Calculations on Ag₂In₂GaSn₃ [C222, orthorhombic] with r2SCAN+SOC (remark: doubtful: the cell and its end members may not have kept one structure) yield an energy of mixing ΔE_mix (reference states: Ag₂In₃Sn₃ and Ag₂Ga₃Sn₃, both in space group C222) of 3.716 meV atom⁻¹.